Simulation summary

monoclinic nickel tungsten oxide (NiWO4) [No. 13], point defect Cl_O (next to 1 Ni and 2 W), site fraction 1/16 by PBEsol+DMFT (remark: not the ground state) -> largest screened d-shell local moment in the paramagnetic phase 1.865 μ_B, maximum instantaneous local moment of a d shell 1.908 μ_B
FePt5 [C2/m], Ni substituting for Pt (site 2 of 3), 1 in 40 by MACE-MPA-0 (machine-learned potential) -> substitutional energy 0.04 eV